nowackiite (Cu6Zn3As4S12): theory against experiment

Density
- calculated, r²SCAN+rVV10: 4.47 g/cm³
- calculated, r2SCAN meta-GGA: 4.4 g/cm³
- experiment: 4.3 g/cm³ (nowackiite, single crystal, calculated from cell, X-ray)
- experiment: 4.38 g/cm³ (hexagonal, calculated from X-ray cell)